Simulation summary

Ta5VN6 in P-62m / r2SCAN meta-GGA / density of states within about 0.4 eV of the Fermi level: 0.140 states/eV per atom
ReO3-type WO3, under uniaxial strain of +1.5% in the [111] direction / PET-MAD-S 1.6 (machine-learned potential) / energy relative to the unstrained cell: 1.627 meV/atom / uniaxial stress, positive in tension: 2.616 GPa
KVSO6 in P212121, [100]–[010] shear strain: +3.6% / DFT-LDA / hole mass (harmonic mean over directions): 5.482 m_e / energy relative to the unstrained cell: 0.820 meV/atom / shear stress: 0.554 GPa
Fe5Co2Pt2Mn in P4/mmm / DFT (PBEsol) / density of states within about 0.2 eV of the Fermi level: 0.910 states/eV per atom / spin polarisation near the Fermi level: -23.89 % / largest spin moment on one atom: 2.732 μB
InAlS3 in R32 / MACE-MPA-0+D3(BJ) (machine-learned potential) / energy of formation: -0.88 eV per atom
SnSe2, 2D slab / PBE0@PBE / calculated band gap: 2.08 eV
zinc-blende ZnS in F-43m / GW (G0W0 from PBE) / calculated band gap: 3.37 eV [experiment: band gap 3.68 eV (zincblende, 300 K)]
VSeTe, 2D slab, uniaxial ε = +2% along the shortest lattice translation / DFT (PBE) (remark: doubtful: the gap is so narrow that the bands may be inverted) / mean electron mass: 0.43 electron masses
TiTaWMo in Cmm2, (010) in-plane biaxial strain of +1.6% / PW91 / density of states within about 0.2 eV of the Fermi level: 1.059 states/eV per atom
TaNb3W4Mo4 in Cm / DFT (PBE) / shortest distance from Ta to its first shell of neighbours: 2.787 Å / longest distance from Ta to its first shell of neighbours: 2.820 Å
HgSn4S2Te3 in I4mm, P = 1 GPa / DFT (PBEsol) / calculated band gap: 0.00 eV
PdCo3GeSi3 in R3 / r2SCAN meta-GGA (remark: doubtful: it includes the strain energy of another functional's geometry) / energy of formation: -0.27 eV per atom
Ni2GeSi in Pmc21, -3.6% uniaxial strain along [100], other dimensions held / RPBE / density of states at the Fermi level: 0.302 states/eV per atom
AgCrZrTe4 in P2/m / DFT (PBE) / net moment: 0.42 μB per atom
Co in Fm-3m / DFT (PBE) / bulk modulus: 215 GPa [experiment: bulk modulus 187 GPa (fcc)]
InNa2AgO2 in I4mm / DFT (PBE) (remark: doubtful: the gap is so narrow that the bands may be inverted) / hole mass (harmonic mean over directions): 0.419 m_e